NH₃-assisted oxidation by H₂O₂ in water of the Si-Ge bond in a Si(GeH₃)(OH)₂-GeH₃ cluster representing SiGe, microsolvated by 3 additional waters, 1 M etchant with its components preassociated, oxidation via a stepwise route; ωB97M-V/SMD//B3LYP-D4 (remark: this method missed its lab check; ωB97M-V's barriers for Ge and SiGe are far above those from measured etch rates); gas-phase electronic part of the Gibbs energy barrier at 25 °C: -2.5 kJ/mol; continuum solvation part of the Gibbs energy barrier at 25 °C: -26.0 kJ/mol; zero-point part of the Gibbs energy barrier at 25 °C: 11.1 kJ/mol; thermal enthalpy part of the Gibbs energy barrier at 25 °C: -2.4 kJ/mol; entropic (-TΔS) part of the Gibbs energy barrier at 25 °C: 62.6 kJ/mol
HF-induced Si-Si cleavage of the SiGe model cluster SiH(GeH₃)(SiH₃)-SiH₃ in water, with 3 extra explicit water molecules and 1 M etchant, via an associative route; ωB97M-V/SMD//B3LYP-D4 (remark: this method missed its lab check); gas-phase electronic part of the Gibbs energy barrier at 25 °C: 126.1 kJ/mol; continuum solvation part of the Gibbs energy barrier at 25 °C: -44.2 kJ/mol; zero-point part of the Gibbs energy barrier at 25 °C: -6.9 kJ/mol; thermal enthalpy part of the Gibbs energy barrier at 25 °C: 4.1 kJ/mol; entropic (-TΔS) part of the Gibbs energy barrier at 25 °C: 41.9 kJ/mol
Ge–H oxidation reaction between GeH₃-H and CH3C(O)OOH in water, oxidation by a one-step mechanism, 1 mol dm⁻³ etchant, 3 explicit water molecules added; ωB97M-V/SMD//B3LYP-D4 (remark: this method missed its lab check; B3LYP-D4 and ωB97M-V disagree, so the saddle may be misplaced; probably too high, as this functional overestimates saddles with a long O-O bond; ωB97M-V's barriers for Ge and SiGe are far above those from measured etch rates); gas-phase electronic part of the Gibbs energy barrier at 25 °C: 114.0 kJ/mol; continuum solvation part of the Gibbs energy barrier at 25 °C: -11.7 kJ/mol; zero-point part of the Gibbs energy barrier at 25 °C: -4.7 kJ/mol; thermal enthalpy part of the Gibbs energy barrier at 25 °C: 2.1 kJ/mol; entropic (-TΔS) part of the Gibbs energy barrier at 25 °C: 36.3 kJ/mol
aqueous-phase scission of the Si-O linkage by HF₂⁻ in the Si(CH₃)₂(OH)-OSiH₃ cluster representing an organosilicate low-κ dielectric, with 3 extra explicit water molecules and 1 M etchant, via an associative route; ωB97M-V/SMD//B3LYP-D4 (remark: this method missed its lab check); gas-phase electronic part of the Gibbs energy barrier at 25 °C: -54.8 kJ/mol; continuum solvation part of the Gibbs energy barrier at 25 °C: 63.2 kJ/mol; zero-point part of the Gibbs energy barrier at 25 °C: 9.5 kJ/mol; thermal enthalpy part of the Gibbs energy barrier at 25 °C: -0.1 kJ/mol; entropic (-TΔS) part of the Gibbs energy barrier at 25 °C: 52.1 kJ/mol
aqueous reaction SiH₃-OH + HF (Si-O bond cleavage), with 3 extra explicit water molecules and 1 M etchant, via an associative route; ωB97M-V/SMD//B3LYP-D4 (remark: this method missed its lab check); gas-phase electronic part of the Gibbs energy barrier at 25 °C: 72.2 kJ/mol; continuum solvation part of the Gibbs energy barrier at 25 °C: -71.1 kJ/mol; zero-point part of the Gibbs energy barrier at 25 °C: 9.4 kJ/mol; thermal enthalpy part of the Gibbs energy barrier at 25 °C: -1.8 kJ/mol; entropic (-TΔS) part of the Gibbs energy barrier at 25 °C: 45.8 kJ/mol
aqueous cleavage of the Si-O bond of Si(OH)F2-OSiH3 (a cluster model of SiO2) by water (helped by acetic acid), with 3 extra explicit water molecules and 1 M etchant, via an associative route; ωB97M-V/SMD//B3LYP-D4 (remark: this method missed its lab check); gas-phase electronic part of the Gibbs energy barrier at 25 °C: 27.0 kJ/mol; continuum solvation part of the Gibbs energy barrier at 25 °C: -46.7 kJ/mol; zero-point part of the Gibbs energy barrier at 25 °C: 2.3 kJ/mol; thermal enthalpy part of the Gibbs energy barrier at 25 °C: -2.7 kJ/mol; entropic (-TΔS) part of the Gibbs energy barrier at 25 °C: 59.7 kJ/mol
wet-chemical oxidation of the Si-H bond in a Si(SiH₃)(OH)₂-H cluster representing silicon by aqueous HO₂⁻, with 3 extra water molecules treated explicitly, 1 mol L⁻¹ etchant, oxidation via a multistep mechanism; ωB97M-V/SMD//B3LYP-D4 (remark: this method missed its lab check); gas-phase electronic part of the Gibbs energy barrier at 25 °C: 66.9 kJ/mol; continuum solvation part of the Gibbs energy barrier at 25 °C: -3.2 kJ/mol; zero-point part of the Gibbs energy barrier at 25 °C: -5.7 kJ/mol; thermal enthalpy part of the Gibbs energy barrier at 25 °C: -1.8 kJ/mol; entropic (-TΔS) part of the Gibbs energy barrier at 25 °C: 7.7 kJ/mol
Nb–N bond scission in NbO(OH)₂-NHNbO(OH)₂ (oxidized Nb nitride surface cluster) by aqueous HF in the presence of H₃O⁺, pathway with the new ligand coordinating to the metal first, 3 additional explicit waters, preformed etchant complex at 1 mol/L; ωB97M-V/SMD//B3LYP-D4 (remark: this method missed its lab check; the metal has fewer neighbors than in many solids, so may react far more easily than its film; the metal may hold too few waters; ωB97M-V's barriers on metals are below measured ones; forms with a further bridge, which can be much lower, were left out); gas-phase electronic part of the Gibbs energy barrier at 25 °C: 75.0 kJ/mol; continuum solvation part of the Gibbs energy barrier at 25 °C: -14.8 kJ/mol; zero-point part of the Gibbs energy barrier at 25 °C: -12.5 kJ/mol; thermal enthalpy part of the Gibbs energy barrier at 25 °C: 0.7 kJ/mol; entropic (-TΔS) part of the Gibbs energy barrier at 25 °C: -2.1 kJ/mol